Relaxed structures from a DFT study of a W vacancy near the interface of amorphous HfO2 on monolayer WSe2

They can include metastable forms and reference structures, such as a clean host or a free molecule. Learned potentials proposed many of the starting structures, and made any amorphous part.

A periodic cell (H16Hf100O208Se64W31, charge +3, net moment 1 μB), relaxed in HSE06+D3(BJ):
419
Lattice="13.1978 11.4296 0 -13.1978 11.4296 0 0 0 20.1295" pbc="T T T"
Se 3.815 8.869 1.327
Se 2.079 6.122 1.437
Se -2.795 3.404 1.547
Se 0.456 3.361 1.547
Se 5.461 6.128 1.468
Se -1.17 6.246 1.519
Se -4.478 6.313 1.536
Se -2.819 9.149 1.533
Se 0.469 9.147 1.499
Se -4.473 11.978 1.54
Se -1.222 12.033 1.509
Se -6.11 14.799 1.53
Se -2.807 14.852 1.549
Se 0.424 14.891 1.521
Se -4.448 17.737 1.546
Se 3.746 3.346 1.558
Se -9.467 9.166 1.631
Se -6.132 9.165 1.565
Se 7.123 9.206 1.571
Se 10.402 9.152 1.588
Se -11.092 11.95 1.61
Se -7.803 11.997 1.603
Se 8.792 12.013 1.562
Se 12.046 11.977 1.602
Se 7.096 14.864 1.555
Se -1.162 17.728 1.582
Se 2.108 17.729 1.606
Se 5.367 17.71 1.579
Se 0.475 20.566 1.608
Se 3.772 14.793 1.652
Se 2.149 11.971 1.771
Se 5.414 12.003 1.768
W 2.097 7.99 3.045
W 3.752 5.296 3.147
W 5.466 8.022 3.067
W 2.099 2.438 3.23
W -1.175 2.461 3.234
W -6.118 5.349 3.188
W -2.809 5.329 3.174
W 0.462 5.298 3.174
W -7.783 8.206 3.213
W -4.465 8.216 3.19
W -1.168 8.16 3.16
W 8.741 8.201 3.217
W -2.816 11.045 3.201
W -6.116 11.054 3.219
W 0.337 11.074 3.203
W -7.767 13.906 3.219
W -4.459 13.881 3.188
W -1.175 13.899 3.216
W 8.756 13.916 3.216
W 1.974 13.984 3.243
W -6.098 16.719 3.163
W -2.821 16.757 3.202
W 0.457 16.757 3.237
W 3.734 16.75 3.244
W -12.722 11.028 3.282
W -9.438 11.049 3.281
W 10.393 11.045 3.255
W 7.178 11.142 3.26
W 5.529 13.972 3.304
W -1.176 19.62 3.254
W 2.108 19.618 3.277
Se 3.772 9.297 4.299
Se 3.75 3.427 4.843
Se 5.413 6.231 4.778
Se -4.454 6.303 4.821
Se -1.168 6.278 4.839
Se 2.119 6.252 4.809
Se -2.793 9.126 4.843
Se 0.541 9.111 4.772
Se 7.004 9.148 4.805
Se 2.059 12.02 4.775
Se -6.085 14.845 4.839
Se -4.483 17.7 4.839
Se 5.417 17.72 4.828
Se 0.467 3.433 4.874
Se -2.809 3.46 4.868
Se -9.411 9.132 4.919
Se -6.114 9.146 4.862
Se 10.363 9.135 4.91
Se -11.082 12 4.935
Se -7.747 12.025 4.899
Se -4.46 11.995 4.865
Se -1.221 12.008 4.906
Se 8.799 12.045 4.926
Se 12.029 12.008 4.918
Se 3.737 14.824 4.885
Se -2.842 14.855 4.857
Se 0.395 14.892 4.933
Se 7.175 14.943 4.89
Se -1.2 17.705 4.894
Se 2.089 17.702 4.898
Se 0.461 20.558 4.939
Se 5.566 12.125 5.014
H 5.828 6.668 7.045
H -7.446 6.689 7.066
O 5.45 14.913 7.247
H 2.754 17.109 7.213
H -4.754 7.003 7.334
O -7.761 14.87 7.274
H 2.706 5.422 7.405
H -4.678 18.431 7.361
H 0.337 11.662 7.546
H 0.368 0.365 7.561
O 3.494 5.947 7.578
O 0.095 10.733 7.656
O 3.478 17.494 7.714
O 0.126 22.298 7.714
O 0.938 2.096 7.782
O -2.209 2.477 7.825
O 3.239 9.302 7.838
O 0.913 13.524 7.757
O -7.12 6.342 7.903
O 6.067 6.327 7.911
O -2.242 13.949 7.856
O -4.838 7.714 7.977
O 8.397 7.713 7.997
Hf 5.974 13.163 8.012
Hf -7.258 13.171 8.125
O -10.39 9.42 8.19
O 4.034 12.432 8.21
O -0.115 5.045 8.335
O -9.203 12.413 8.294
O 7.983 12.77 8.422
O 1.079 7.693 8.468
O -5.251 12.791 8.456
O -0.11 16.477 8.521
Hf -0.52 3.187 8.611
Hf -0.529 14.599 8.647
O 1.021 19.13 8.556
Hf 4.941 4.707 8.739
Hf 4.984 16.139 8.742
Hf 3.089 7.6 8.842
O -1.309 8.581 8.84
O 6.024 11.185 8.918
O -1.283 20.09 8.925
O -2.557 6.341 8.967
O -7.196 11.167 8.964
Hf 2.392 13.297 9.033
O -2.537 17.843 9.044
Hf -10.824 13.34 9.111
Hf 2.98 18.993 9.094
Hf 0.628 21.103 9.135
O 3.127 3.816 9.182
Hf 0.513 9.595 9.176
Hf 4.102 10.463 9.178
O 3.196 15.181 9.242
Hf -3.225 8.2 9.294
O -8.21 8.565 9.321
Hf -9.15 10.511 9.307
Hf 9.891 13.43 9.328
Hf -3.209 19.71 9.329
O 5.111 8.549 9.371
Hf -3.31 13.474 9.385
Hf -0.442 6.65 9.468
Hf -6.408 7.515 9.476
Hf 6.828 7.478 9.497
O 2.088 11.304 9.598
O -4.467 15.198 9.633
O 8.771 15.164 9.593
Hf -0.487 18.148 9.566
O 9.85 11.189 9.711
O -7.428 14.337 9.723
O 5.826 14.33 9.666
O -5.097 9.204 9.835
O -3.348 11.274 9.77
O -11.124 11.425 9.837
O 8.094 9.195 9.859
Hf -5.404 11.243 9.884
Hf 7.793 11.223 9.867
O 0.792 2.929 10.247
O 3.97 6.12 10.182
O 0.837 14.349 10.242
O -6.802 16.901 10.211
O 6.468 16.914 10.18
O 4.066 17.536 10.194
O -1.542 1.356 10.348
O -1.866 3.687 10.311
O 2.362 8.948 10.327
O -1.474 12.807 10.308
O -1.922 15.102 10.35
Hf -3.271 5.178 10.556
O 1.412 6.126 10.633
Hf -3.305 16.633 10.603
O 1.607 17.706 10.618
O 2.245 20.486 10.616
O -4.395 7.036 10.722
O -4.427 18.469 10.738
O -0.103 10.692 10.887
O -0.053 8.153 11.027
Hf 7.28 14.767 11.005
Hf 2.28 15.864 10.985
O -0.169 22.044 10.951
Hf 2.285 4.357 11.059
O -4.889 12.913 11.093
O 8.365 12.875 11.071
O 3.031 13.183 11.094
Hf -5.961 14.8 11.051
O -2.713 9.006 11.169
O -10.052 13.58 11.158
O -0.096 19.482 11.198
O -2.734 20.411 11.246
O -1.613 6.148 11.297
O 4.257 10.729 11.316
O -8.948 10.79 11.379
Hf -2.033 11.12 11.377
Hf 11.123 11.106 11.366
O -1.654 17.528 11.404
O 6.386 7.835 11.603
O -6.831 7.859 11.558
O -6.141 10.509 11.692
O 7.061 10.496 11.688
Hf 1.781 11.24 11.681
Hf -0.605 2.645 11.838
Hf -0.599 14.1 11.82
Hf 5.131 6.117 11.889
Hf 1.746 7.749 11.921
Hf -11.53 11.043 11.868
Hf 5.212 17.516 11.875
O -4.368 4.358 12.082
Hf 8.403 8.738 12.09
Hf -4.743 8.77 12.062
O -4.419 15.827 12.118
Hf 1.706 19.215 12.139
O 6.292 13.35 12.28
O -6.944 13.376 12.337
O 3.742 16.096 12.326
O 3.804 7.862 12.395
Hf 4.412 12.675 12.405
O 0.837 15.669 12.391
O 0.82 4.169 12.456
O 3.612 4.847 12.486
Hf -8.845 12.759 12.466
O 6.31 15.885 12.528
O 3.795 19.256 12.483
Hf -1.473 7.695 12.556
Hf -7.928 9.39 12.603
Hf 5.239 9.358 12.576
O -6.968 15.902 12.584
O 0.731 1.269 12.693
O 0.754 12.72 12.682
Hf -1.511 19.092 12.662
O 11.261 12.62 12.831
O -1.944 12.681 12.77
O 1.457 9.599 12.921
O -3.842 10.689 12.875
O 9.35 10.673 12.897
Hf -5.588 11.98 13.122
Hf 7.626 11.965 13.104
O 1.339 20.953 13.192
O 2.959 11.639 13.347
O -1.492 3.704 13.358
O 0.468 7.043 13.375
O -10.284 11.656 13.399
O -1.458 15.154 13.353
O -3.407 8.113 13.489
O -1.266 9.631 13.457
O -3.471 19.53 13.544
O -7.622 11.313 13.615
O 5.578 11.293 13.591
O 0.427 18.477 13.557
O -6.051 8.937 13.683
O 7.079 8.933 13.724
O -1.28 20.954 13.724
O -4.671 13.719 13.792
O 8.558 13.686 13.794
O 3.738 13.941 13.932
Hf -5.379 15.692 13.943
Hf 7.882 15.693 13.902
O -9.536 13.997 13.996
O 5.259 17.774 14.026
Hf -0.059 5.07 14.141
O -5.172 6.26 14.099
O -1.763 6.257 14.09
O 5.192 6.41 14.058
Hf -0.019 16.485 14.13
O -5.211 17.689 14.114
O -1.787 17.648 14.167
Hf -2.685 2.361 14.294
Hf -2.703 13.839 14.262
Hf 1.935 13.066 14.429
Hf 4.337 15.823 14.379
Hf 1.855 1.619 14.484
Hf 4.314 4.454 14.501
O -8.395 9.027 14.624
O 2.753 17.041 14.58
O 4.705 9.033 14.67
Hf 0.462 9.696 14.682
Hf -2.903 10.04 14.739
Hf 10.227 9.99 14.749
O 0.639 3.188 14.884
O 0.687 14.59 14.851
O 2.792 5.677 14.981
O -3.586 4.264 15.135
Hf 6.614 7.511 15.114
Hf -6.547 7.562 15.084
O -5.56 11.395 15.116
O 7.642 11.369 15.093
O 6.28 15.362 15.07
Hf 0.336 20.9 15.107
Hf -3.422 6.53 15.16
O -6.931 15.464 15.182
O -3.621 15.698 15.175
Hf -3.461 17.931 15.198
Hf 3.511 18.75 15.229
O -3.043 12.092 15.294
Hf 3.491 7.437 15.443
O 1.377 11.32 15.401
O 10.102 12.037 15.439
Hf 5.636 10.736 15.532
O -12.03 11.303 15.473
Hf -7.593 10.78 15.562
O 1.668 8.452 15.674
O -1.143 10.421 15.797
O 2.039 20.036 15.763
O -3.04 8.388 15.936
O -3.055 19.794 15.966
O -1.719 2.566 16.127
O 11.835 10.322 16.106
O -1.703 14.015 16.095
O -0.177 5.226 16.204
O -0.069 16.624 16.159
O -5.239 6.875 16.45
O -8.001 7.094 16.382
O 2.229 2.118 16.511
O 4.245 3.869 16.542
O 5.21 6.945 16.479
O 6.685 9.325 16.542
O 2.318 13.529 16.471
O 4.242 15.428 16.507
O -5.247 18.266 16.464
O -6.571 9.369 16.589
O 6.05 12.607 16.6
O -7.137 12.594 16.678
O -9.21 11.123 16.821
O -0.314 19.476 16.839
Hf 0.215 3.27 16.929
O 4.052 11.056 16.858
Hf -4.89 12.199 16.931
Hf 8.306 12.237 16.889
O -5.083 14.28 16.931
O 8.129 14.304 16.863
Hf 0.221 14.646 16.895
Hf 6.201 14.865 17.04
O -3.015 5.821 17.091
O -0.678 7.956 17.122
O -3.516 10.589 17.124
Hf -1.8 11.959 17.087
O 2.956 18.053 17.058
Hf 11.406 12.034 17.214
Hf -6.998 14.894 17.161
O -3.014 17.267 17.151
Hf -3.141 3.718 17.262
Hf -3.107 15.121 17.282
O 9.329 10.477 17.395
Hf -11.254 11.621 17.427
Hf 1.974 11.638 17.407
O 3.136 7.437 17.469
O 0.098 12.599 17.555
O 0.056 1.233 17.654
Hf 1.263 8.144 17.754
Hf 1.689 19.458 17.825
Hf -2.313 20.323 17.801
Hf -2.496 8.821 17.874
Hf -0.788 17.534 17.924
O -3.209 13.091 17.974
O 9.933 13.1 18.012
O 6.444 16.584 18.038
Hf 3.207 3.156 18.105
Hf -0.977 6.069 18.088
Hf 3.22 14.581 18.067
O -1.359 4.033 18.231
O -1.294 15.517 18.173
O -6.763 16.634 18.195
Hf 4.717 17.913 18.202
Hf -5.053 6.441 18.331
Hf -4.963 17.826 18.331
O 1.362 21.407 18.289
O 1.423 3.862 18.358
Hf 7.458 9.511 18.366
O 1.347 10.011 18.352
Hf -8.12 11.973 18.426
Hf 5.144 11.998 18.377
O 1.413 15.181 18.363
Hf 4.864 6.703 18.452
Hf -6.21 9.425 18.547
O -5.876 11.452 18.531
O 7.255 11.566 18.524
O -4.429 8.405 18.628
O -1.441 10.471 18.625
O 5.237 14.028 18.634
O 9.032 8.262 18.663
O -7.971 14.035 18.72
H -0.493 10.377 18.819
O 11.709 10.572 18.758
O -10.089 12.601 18.802
O 3.141 12.584 18.785
O -4.226 4.57 18.929
O 0.736 6.658 18.91
O -6.786 7.48 18.925
O 6.634 7.646 18.894
O 0.856 18.028 18.86
O 3.593 19.525 18.927
O 3.649 5.102 18.999
O -4.18 15.954 18.965
O -1.793 18.87 18.964
H -0.543 21.883 18.95
H 2.735 5.433 19.066
O -2.201 7.263 19.096
O 5.468 10.073 19.126
O 3.607 16.412 19.149
H -9.115 8.926 19.153
O -7.987 10.13 19.186
H 2.69 16.736 19.22
H 4.805 9.379 19.279
H -4.723 15.371 19.502
H 8.441 15.41 19.472
O 3.925 7.986 19.928

A periodic cell (H16Hf100O208Se64W31, charge +2), relaxed in HSE06+D3(BJ):
419
Lattice="13.1978 11.4296 0 -13.1978 11.4296 0 0 0 20.1295" pbc="T T T"
Se 3.808 8.892 1.318
Se 2.073 6.122 1.442
Se 0.441 9.118 1.449
Se 0.444 3.351 1.544
Se 5.446 6.139 1.476
Se -1.185 6.234 1.522
Se -4.495 6.301 1.544
Se -2.843 9.148 1.53
Se -4.493 11.976 1.544
Se -1.269 12.027 1.512
Se -6.127 14.798 1.534
Se -2.826 14.849 1.541
Se 0.446 14.854 1.545
Se -4.468 17.738 1.549
Se 3.733 3.341 1.558
Se -2.815 3.394 1.558
Se 10.382 9.147 1.594
Se -9.476 9.155 1.636
Se -6.144 9.157 1.577
Se 7.104 9.219 1.594
Se -11.104 11.941 1.613
Se -7.815 11.991 1.609
Se 2.053 11.951 1.587
Se 8.749 12.003 1.593
Se 12.028 11.971 1.606
Se 7.069 14.844 1.595
Se -1.179 17.715 1.578
Se 2.103 17.712 1.61
Se 5.357 17.693 1.597
Se 0.463 20.555 1.61
Se 3.764 14.77 1.68
Se 5.329 11.976 1.853
W 2.082 8.026 3.023
W 3.743 5.289 3.145
W 5.441 8.043 3.076
W -1.178 8.169 3.144
W 0.399 11.07 3.106
W 2.086 2.432 3.23
W -1.185 2.457 3.237
W -6.125 5.343 3.208
W -2.824 5.322 3.18
W 0.455 5.285 3.168
W -7.798 8.198 3.223
W -4.472 8.204 3.196
W 8.721 8.197 3.227
W -2.843 11.034 3.203
W -6.128 11.053 3.227
W -7.784 13.902 3.222
W -4.471 13.881 3.189
W -1.204 13.9 3.205
W 8.748 13.906 3.239
W -6.116 16.718 3.166
W -2.838 16.747 3.2
W 0.439 16.755 3.23
W -9.449 11.04 3.285
W 10.38 11.038 3.262
W 7.146 11.134 3.314
W 2.003 13.9 3.284
W 5.487 13.954 3.344
W 3.721 16.732 3.26
W -1.192 19.607 3.252
W 2.099 19.607 3.278
W 0.461 22.449 3.282
Se 3.755 9.318 4.313
Se 0.542 9.128 4.729
Se 3.734 3.425 4.844
Se 5.395 6.235 4.777
Se -4.458 6.298 4.834
Se -1.17 6.285 4.826
Se 2.107 6.269 4.786
Se -2.794 9.122 4.844
Se 6.992 9.13 4.832
Se 2.122 12.016 4.772
Se -6.1 14.843 4.838
Se -4.497 17.691 4.84
Se 5.405 17.713 4.84
Se 0.458 3.431 4.875
Se -2.812 3.459 4.878
Se -9.426 9.123 4.924
Se -6.122 9.14 4.865
Se 10.353 9.125 4.913
Se -11.096 11.993 4.934
Se -7.76 12.022 4.905
Se -4.467 11.995 4.87
Se -1.175 11.984 4.853
Se 8.805 12.036 4.945
Se 12.021 12.002 4.92
Se -2.852 14.847 4.857
Se 3.719 14.824 4.921
Se 0.38 14.883 4.902
Se 7.162 14.93 4.907
Se -1.216 17.692 4.891
Se 2.066 17.688 4.898
Se 0.447 20.547 4.935
Se 5.595 12.117 5.112
H 5.85 6.644 7.04
H -7.407 6.657 7.063
H 2.812 17.157 7.139
H -4.75 7.022 7.326
O -7.765 14.866 7.28
O 5.451 14.912 7.256
H 2.726 5.438 7.363
H -4.674 18.443 7.351
H 0.35 11.648 7.508
H 0.372 0.366 7.562
O 3.509 5.953 7.583
O 0.092 10.733 7.671
O 3.492 17.499 7.727
O 0.131 22.302 7.726
O 0.945 2.096 7.789
O -2.203 2.477 7.832
O 3.237 9.304 7.849
O 0.923 13.53 7.765
O -7.096 6.327 7.913
O 6.083 6.315 7.914
O -2.239 13.951 7.863
O -4.832 7.722 7.982
O 8.404 7.714 8
Hf 5.988 13.152 7.99
Hf -7.253 13.167 8.123
O -10.389 9.422 8.202
O 4.046 12.43 8.225
O -0.111 5.044 8.345
O -9.197 12.41 8.303
O 7.996 12.766 8.428
O 1.084 7.689 8.475
O -5.246 12.791 8.463
O -0.105 16.477 8.538
Hf -0.514 3.186 8.615
Hf -0.52 14.596 8.644
O 1.026 19.13 8.564
Hf 4.946 4.704 8.742
Hf 3.093 7.599 8.846
O -1.303 8.58 8.849
Hf 4.995 16.13 8.75
O 6.035 11.179 8.916
O -1.278 20.091 8.931
O -2.553 6.341 8.972
O -7.19 11.166 8.97
Hf 2.399 13.296 9.033
Hf -10.818 13.339 9.116
O -2.532 17.843 9.051
Hf 2.986 18.989 9.097
Hf 0.636 21.104 9.14
O 3.133 3.814 9.188
Hf 0.522 9.596 9.177
Hf 4.11 10.464 9.18
Hf -3.22 8.201 9.296
O -8.202 8.565 9.323
Hf -9.143 10.509 9.314
Hf 9.896 13.428 9.33
O 3.205 15.177 9.255
Hf -3.203 19.71 9.332
O 5.118 8.542 9.37
Hf -3.303 13.474 9.389
Hf -0.437 6.651 9.474
Hf -6.401 7.512 9.479
Hf 6.835 7.474 9.497
O 2.095 11.302 9.602
O -4.464 15.198 9.639
O 8.778 15.161 9.598
Hf -0.481 18.149 9.572
O 9.857 11.185 9.716
O -7.42 14.334 9.725
O 5.84 14.326 9.666
O -5.092 9.204 9.843
O -3.343 11.273 9.776
O -11.118 11.426 9.847
O 8.099 9.192 9.863
Hf -5.399 11.243 9.89
Hf 7.799 11.221 9.868
O 3.97 6.114 10.19
O 0.842 14.347 10.247
O -6.799 16.899 10.218
O 6.477 16.91 10.195
O 4.077 17.542 10.196
O 0.799 2.928 10.253
O -1.859 3.686 10.319
O 2.367 8.946 10.336
O -1.467 12.804 10.31
O -1.536 1.354 10.352
O -1.921 15.097 10.357
Hf -3.267 5.177 10.559
O 1.414 6.125 10.64
Hf -3.3 16.631 10.608
O 1.616 17.708 10.623
O 2.248 20.49 10.627
O -4.391 7.036 10.724
O -4.423 18.467 10.741
O -0.097 10.69 10.892
O -0.049 8.151 11.036
Hf 7.281 14.765 11.006
Hf 2.283 15.864 10.988
O -0.165 22.042 10.958
Hf 2.292 4.358 11.063
O -4.884 12.912 11.1
O 8.372 12.871 11.077
O 3.034 13.177 11.099
Hf -5.957 14.797 11.055
O -2.709 9.006 11.174
O -10.044 13.581 11.164
O -0.091 19.48 11.205
O -1.61 6.147 11.303
O 4.267 10.726 11.317
O -2.729 20.408 11.25
O -8.938 10.789 11.386
Hf -2.026 11.118 11.38
Hf 11.127 11.106 11.37
O -1.65 17.527 11.411
O 6.391 7.833 11.606
O -6.825 7.859 11.564
O -6.136 10.508 11.699
O 7.068 10.493 11.692
Hf 1.786 11.239 11.683
Hf -0.598 2.645 11.842
Hf -0.595 14.098 11.82
Hf 5.135 6.115 11.894
Hf 1.751 7.748 11.927
Hf -11.527 11.039 11.875
Hf 5.219 17.516 11.879
O -4.366 4.363 12.085
Hf 8.407 8.736 12.092
Hf -4.738 8.769 12.066
O -4.416 15.827 12.123
Hf 1.712 19.214 12.146
O 6.297 13.348 12.283
O -6.94 13.374 12.343
O 3.745 16.098 12.328
O 3.81 7.859 12.4
Hf 4.418 12.671 12.406
O 0.839 15.669 12.393
O 0.827 4.168 12.461
O 3.617 4.845 12.493
Hf -8.84 12.756 12.472
O 6.308 15.88 12.538
O 3.801 19.257 12.49
Hf -1.468 7.694 12.562
Hf -7.921 9.388 12.612
Hf 5.245 9.355 12.58
O -6.964 15.899 12.59
O 0.736 1.267 12.699
O 0.758 12.719 12.683
Hf -1.507 19.092 12.668
O 11.267 12.621 12.834
O -1.94 12.68 12.771
O 1.463 9.598 12.926
O -3.838 10.688 12.881
O 9.358 10.672 12.899
Hf -5.583 11.977 13.129
Hf 7.634 11.964 13.104
O 1.342 20.95 13.2
O 2.965 11.637 13.348
O -1.485 3.705 13.362
O 0.473 7.042 13.382
O -10.28 11.653 13.404
O -1.458 15.153 13.351
O -3.402 8.11 13.493
O -1.261 9.63 13.461
O -3.469 19.529 13.547
O -7.617 11.311 13.624
O 5.585 11.29 13.593
O 0.432 18.473 13.561
O -6.044 8.935 13.69
O 7.083 8.929 13.728
O -1.277 20.95 13.732
O -4.668 13.718 13.796
O 8.564 13.685 13.795
O 3.745 13.94 13.931
Hf -5.376 15.692 13.948
Hf 7.889 15.692 13.905
O -9.531 13.994 14.002
O 5.268 17.776 14.032
Hf -0.052 5.069 14.146
O -5.167 6.26 14.107
O -1.756 6.256 14.096
O 5.197 6.407 14.066
Hf -0.02 16.483 14.13
O -5.208 17.688 14.12
O -1.786 17.647 14.169
Hf -2.679 2.362 14.297
Hf -2.7 13.839 14.264
Hf 1.941 13.066 14.428
Hf 4.351 15.82 14.378
Hf 1.86 1.616 14.49
Hf 4.318 4.452 14.507
O -8.388 9.025 14.634
O 2.767 17.035 14.585
O 4.711 9.03 14.673
Hf 0.467 9.695 14.686
Hf -2.899 10.04 14.745
Hf 10.229 9.991 14.756
O 0.688 14.589 14.847
O 0.645 3.187 14.888
O 2.796 5.674 14.986
O -3.579 4.262 15.135
Hf 6.618 7.509 15.123
Hf -6.538 7.563 15.095
O -5.554 11.395 15.122
O 7.655 11.363 15.091
O 6.29 15.362 15.076
Hf 0.341 20.895 15.116
Hf -3.415 6.528 15.165
O -6.926 15.464 15.188
O -3.618 15.697 15.177
Hf -3.458 17.93 15.203
Hf 3.521 18.744 15.236
O -3.034 12.091 15.292
Hf 3.496 7.435 15.449
O 1.383 11.32 15.399
O 10.11 12.039 15.439
Hf 5.646 10.732 15.532
O -12.025 11.301 15.479
Hf -7.588 10.779 15.572
O 1.672 8.45 15.676
O -1.137 10.421 15.799
O 2.048 20.031 15.764
O -3.035 8.386 15.94
O -3.05 19.792 15.969
O -1.713 2.565 16.13
O 11.839 10.322 16.11
O -1.7 14.016 16.094
O -0.17 5.224 16.208
O -0.065 16.624 16.157
O -7.992 7.09 16.391
O 2.234 2.119 16.516
O 4.251 3.869 16.548
O -5.229 6.875 16.46
O 5.214 6.952 16.489
O 6.696 9.324 16.545
O 2.321 13.532 16.465
O 4.254 15.424 16.506
O -5.242 18.261 16.472
O -6.566 9.369 16.6
O 6.059 12.603 16.594
O -7.132 12.591 16.686
O -9.206 11.124 16.827
O 4.06 11.052 16.85
O -0.306 19.478 16.835
Hf 0.22 3.269 16.934
Hf -4.888 12.199 16.939
Hf 8.312 12.236 16.888
O -5.08 14.28 16.933
O 8.137 14.302 16.862
Hf 0.229 14.645 16.892
Hf 6.212 14.87 17.048
O -3.006 5.813 17.088
O -0.675 7.955 17.128
O -3.51 10.589 17.119
Hf -1.795 11.961 17.088
O 2.965 18.049 17.065
Hf 11.411 12.034 17.218
Hf -6.991 14.901 17.171
O -3.005 17.265 17.152
Hf -3.135 3.716 17.266
Hf -3.102 15.121 17.285
O 9.339 10.479 17.389
Hf -11.249 11.622 17.433
Hf 1.979 11.639 17.405
O 3.135 7.429 17.471
O 0.103 12.6 17.551
O 0.061 1.232 17.659
Hf 1.266 8.143 17.759
Hf 1.698 19.457 17.827
Hf -2.306 20.324 17.802
Hf -2.492 8.823 17.877
Hf -0.781 17.53 17.925
O -3.206 13.09 17.973
O 9.937 13.098 18.014
O 6.454 16.587 18.043
Hf 3.212 3.158 18.114
Hf -0.975 6.067 18.095
Hf 3.229 14.584 18.065
O -1.353 4.029 18.234
O -1.287 15.514 18.172
O -6.759 16.639 18.203
Hf 4.725 17.914 18.214
Hf -5.043 6.445 18.345
O 1.356 10.011 18.343
O 1.424 15.194 18.349
Hf -4.96 17.829 18.343
O 1.368 21.406 18.288
O 1.428 3.861 18.363
Hf 7.464 9.513 18.373
Hf -8.115 11.976 18.435
Hf 5.15 11.997 18.369
Hf 4.864 6.711 18.467
O -5.87 11.453 18.539
O 7.264 11.569 18.523
O -4.426 8.412 18.629
Hf -6.208 9.427 18.563
O -1.439 10.474 18.624
O 5.251 14.026 18.633
O 9.039 8.266 18.662
O -7.965 14.037 18.724
H -0.496 10.387 18.837
O 11.71 10.573 18.761
O -10.084 12.603 18.807
O 3.157 12.589 18.764
O -4.219 4.569 18.93
O 0.737 6.656 18.911
O -6.778 7.48 18.933
O 6.641 7.651 18.897
O 0.86 18.03 18.859
O 3.6 19.529 18.924
O 3.654 5.103 19.002
O -4.175 15.955 18.963
O -1.787 18.868 18.959
H -0.545 21.887 18.969
H 2.742 5.434 19.085
O -2.213 7.256 19.088
O 5.474 10.078 19.121
H -9.112 8.93 19.159
O -7.987 10.132 19.189
O 3.625 16.404 19.155
H 2.709 16.727 19.246
H 4.813 9.383 19.284
H -4.702 15.376 19.521
H 8.463 15.414 19.493
O 3.935 7.995 19.92
